First-principles data

DD-PBE0 on HSE06 geometries gives Hf on Al's site next to a vacancy of Al in theta-Al2O3 (C2/m) (charge -1, spin 1/2, on the Al site with 4 O at a mean 1.77 Å and the Al site with 6 O at a mean 1.93 Å, about Cs symmetry, nucleus: Al with 4 O at 1.75 to 1.79 Å, 4.33 Å from the atom with the most spin, mean of 2 alike) (remark: the isotropic part lacks core polarization) an isotropic ²⁷Al HFCC of 0.74 MHz and an axial part b of the aluminum-27 hyperfine interaction (A∥ = A_iso + 2b) of 0.34 MHz.
PBEsol on HSE06 geometries gives a hafnium–zirconium defect pair (Hf_Al–Zr_Al) in AlN (aluminium nitride) (charge +1, spin 1/2, about C1 symmetry, nucleus: Al with 4 N at 1.86 to 1.90 Å, 5.4 Å from the atom with the most spin) (remark: the isotropic part lacks core polarization) an isotropic ²⁷Al HFCC of 18.9 MHz and an axial part b of the aluminum-27 hyperfine interaction (A∥ = A_iso + 2b) of 0.80 MHz.